formula & symmetry & case & functional & density of electronic states g(E) within roughly 0.2 eV on either side of the Fermi level [states/eV per atom] \\
\hline
ZrTiSi2 & P21/m & (010) surface, 5.5 Å film & DFT-LDA & 0.542 \\